With r²SCAN+rVV10, we obtain for the ligand transfer F* + TiCl4 → Cl* + TiFCl3, which hands Cl to a top Al atom (originally bonded to 3 O and 3 F; already with 2 Cl in place of as many F) on fluorinated α-phase Al₂O₃(0001) with 15.3 F per square nanometre (1.37 nm² slab cell) (remark: the saddle may be that of another motion) a ΔZPE of activation from the adsorbed state of -0.03 eV and a ZPE correction to the transition-state energy (vs. separated reactants) of -0.02 eV.
With r²SCAN+rVV10, we obtain for the etch step *GeF2 + *O + HF(g) + H2O(g) → *GeF2-F + *O-H + H2O(g) (HF splitting its H-F bond over GeF2 and O, with H2O as the proton's relay) on fluorinated rutile GeO₂(110) (5.6 nm⁻² terminal F, 5.6 nm⁻² bridging F) (site Ge initially bonded to O at 1.84, 1.84, 1.86, 1.86 Å and F at 1.92, 1.92 Å, 1.07 nm² cell) (remark: other bonds change too; sensitive to the slab's thickness; the saddle covers only part of the step) a ZPE correction to Ea (adsorbed state → TS) of 0.00 eV and a zero-point energy correction to the TS energy with respect to the isolated reactants of 0.16 eV.